Simulation summary

Q: What does LDA (VWN) give for PdNi2Al (P4/mmm) (at 5 GPa)?
A: The theoretical energy band gap is 0.00 eV.